Calculated properties

compound & space group & functional & field gradient Vzz (Cu) [×10²¹ V/m²] & field gradient's asymmetry (Cu) & quadrupole coupling size (Cu) [MHz] & highest NQR line (Cu) [MHz] \\
\hline
Ba$_{4}$Cu & Cmce & r2SCAN+rVV10 & -0.76 & 0.68 & 4.04 & 2.17 \\